Calculated properties

r2SCAN+SOC predicts that PdAuZn (I4mm) has a N(E) within ~0.2 eV of EF of 0.292 states/eV per atom and an average band velocity magnitude at EF of 8.959 10⁵ m/s.